DFT results

DFT-HSE06 predicts that HfMnRuRh [F-43m] has a formation energy of -0.8 eV/atom.
DFT-PBEsol predicts that LaCuGa2 [R-3m] has a resistivity times mean free path, ρλ (mean over directions) of 14.10 10⁻¹⁶ Ω m², a resistivity times mean free path, ρλ (in the basal plane) of 12.23 10⁻¹⁶ Ω m², a resistivity times mean free path, ρλ (along c) of 20.29 10⁻¹⁶ Ω m², a Poisson's ratio (Hill average) of 0.264, a longitudinal speed of sound in a polycrystal of 4.490 km/s and a transverse speed of sound in a polycrystal of 2.542 km/s.
DFT-r2SCAN gives Ba2ZnCu [P4/mmm] (in the Ba2AuCu lattice) a phonon-limited resistivity at 300 K of 60 μΩ cm.
rVV10 predicts that ordered TlGaSe1.5Te0.5 [R3m] (under biaxial strain of +0.8% in the (0001) plane) has a lowest optical phonon at the zone centre (negative if imaginary) of 17.34 cm⁻¹.